zinc-blende ZnS (#216), Ag-for-Zn substitution paired with a S vacancy, ground-state structure at each charge state q
functional: r2SCAN meta-GGA
remark: not checked against measurements
relaxation volume (charge +1, Fermi level at the valence band top): 21.1 Å³
relaxation volume (charge +1, Fermi level at the conduction band bottom): 30.5 Å³
slope of the formation energy with tensile biaxial strain in the (001) plane (charge +1, Fermi level at the valence band top): -83 meV/%
slope of the formation energy with tensile strain under uniaxial stress along [110] (charge +1, Fermi level at the valence band top, minimum over orientations): -58 meV/%
slope of the formation energy with tensile strain under uniaxial stress along [110] (charge +1, Fermi level at the valence band top, maximum over orientations): -28 meV/%

an O vacancy near the interface of HfO2/SiO2 on Si(110), 0.3 Å into the amorphous SiO2 from interface 2, the first interface of SiO2 with HfO2, at a site bonded to 1 Hf + 1 Si, Fermi level at the VBM of Si, against O2 molecules
functional: HSE06 hybrid DFT
remark: one site in one model; includes a wider rearrangement of the stack; not checked against measurements
formation energy (charge +1): 4.94 eV